{"formula": "CaAl₂Si₃O₁₀·3H₂O", "sg": "Cc", "xc": "r²SCAN shifted to the HSE06 gap", "onset of direct absorption at 1 per μm [eV]": 7.55, "computed onset above band gap [eV]": 0.62, "onset of direct absorption at 10 per μm [eV]": 8.53, "direct absorption at 589 nm [per μm]": 0.00, "efficiency of an ideal solar cell 0.5 μm thick by direct absorption [%]": 0.0}